Calculated properties

At the r²SCAN level, Li3ZnH5 [No. 140] shows an enthalpy of formation of -0.23 eV per atom.
At the r²SCAN level, rhombohedral K2LiAlF6 [R-3m] shows a computed min. direct gap of 8.60 eV.
According to r2SCAN+U, Mn4Fe6O12Se [No. 217] has an enthalpy of formation of -1.67 eV per atom.
At the r²SCAN level, FePdGe2 [No. 11] shows a largest atomic magnetic moment of 1.94 Bohr magnetons, a spontaneous magnetization of 0.00 T, a modulus of the electron spin polarization P(EF) of 0.0 % and an E(lowest non-FM order) − E(FM) of -81 meV per magnetic atom.